Computed values

According to r²SCAN+rVV10, the (110) surface plane of Cs2PoI6 (No. 225) (terminated by half a plane of I over Cs2PoI2) has a calculated surface bandgap E_g of 1.69 eV. According to r2SCAN meta-GGA, the (001) surface plane of tetragonal yttrium orthoniobate (terminated by 2 O over YNb) has a calculated surface bandgap E_g of 4.19 eV. According to r2SCAN meta-GGA, the (110) surface plane of clinoenstatite-type magnesium metagermanate (terminated by O over Mg) has a calculated surface bandgap E_g of 3.33 eV. At the r2SCAN meta-GGA level, the (100) surface of PbTi3O7 (P21/m) (ending in half a plane of Pb over O) shows a calculated surface bandgap E_g of 2.36 eV. According to r²SCAN+U, the (101) surface plane of distorted infinite-layer CaFeO2 (terminated by O over Fe) has a calculated surface bandgap E_g of 2.28 eV. According to r²SCAN+rVV10, the (11-20) surface of CdAlSbS (R3m) (ending in CdAlSbS over CdAlSbS) has a calculated surface bandgap E_g of 0.64 eV. At the r²SCAN+rVV10 level, the (010) surface of Ba4Si3Br2 (P21/c) (ending in Ba over Ba and Ba) shows a calculated surface bandgap E_g of 0.44 eV. According to r2SCAN meta-GGA, the (10-1) surface of Gd2Si2O7 (P21/c) (ending in O over O, O and O) has a calculated surface bandgap E_g of 4.05 eV. According to r²SCAN+rVV10, the (110) surface plane of C24H22Na2O12P4 (No. 2) (terminated by H (out of H3C2PO) over 2 O, HO, half a plane of H, half a plane of H, HC, P, H2C2PO (out of H3C2PO) and C) has a calculated surface bandgap E_g of 2.92 eV. According to r2SCAN meta-GGA, the (010) surface of LiIO3 (Pna21) (ending in O over O) has a calculated surface bandgap E_g of 4.03 eV. At the r2SCAN meta-GGA level, the (110) surface of sulvanite Cu3NbSe4 (P-43m) (ending in half a plane of Cu2Se2 over CuNbSe2) shows a calculated surface bandgap E_g of 1.54 eV. At the r²SCAN+rVV10 level, the (101) surface plane of calcium D-gluconate (No. 5) (terminated by H (out of HO2) over O, H, 2 H, 2 O (out of HO2) and H) shows a calculated surface bandgap E_g of 4.40 eV. At the r2SCAN meta-GGA level, the (101) surface of SrCu2(SeO3)2Cl2 (P21) (ending in CuCl over SeO) shows a calculated surface bandgap E_g of 1.23 eV. According to r2SCAN meta-GGA, the (001) surface plane of BiCuW2O8 (No. 2) (terminated by half a plane of Bi over O) has a calculated surface bandgap E_g of 1.14 eV. According to r2SCAN meta-GGA, the (110) surface plane of pyrite iron disulphide (terminated by S over Fe2S2) has a calculated surface bandgap E_g of 0.00 eV. According to r2SCAN meta-GGA, the (010) surface plane of lithium yttrium double tungstate (No. 13) (terminated by 4 O over Y) has a calculated surface bandgap E_g of 4.05 eV.